Calculated properties

crystal	case	method	remark	result
pseudomorphic Al on Pt(111)	-	r2SCAN+rVV10	-	misfit strain ε_m of the film, referenced to its own fcc (111) (tensile positive) -1.6 %
isolated slab with 5 metal-atom layers built from bulk P21/c ZrO2 in the (011) orientation	unpassivated	HSE06 on r2SCAN+rVV10 geometries	this method missed its lab check; the k-mesh can miss a band edge	ionisation energy from the bulk band edge (face with the higher vacuum level) 7.39 eV; ionization energy from the bulk VBM at the surface with the lower vacuum level 6.99 eV
formation of trigonal bipyramidal [Ti(OH)4(H2O)] (singlet) from distorted octahedral [Ti(OH)4(H2O)2] (singlet) in water	any H2O consumed or released counted as liquid water	PBE0-D3(BJ)/SMD//B3LYP-D4 with no outer waters	not checked against measurements	change in standard Gibbs free energy at 25 °C -18.9 kJ/mol
gas-phase electron-impact dissociative ionization SnH3(OH) + e⁻ → OH⁺ + SnH3 + 2e⁻	-	B2GP-PLYP-D3(BJ)//ωB97X-D3(BJ)	not checked against measurements	thermochemical reaction threshold ΔE(0 K) 16.77 eV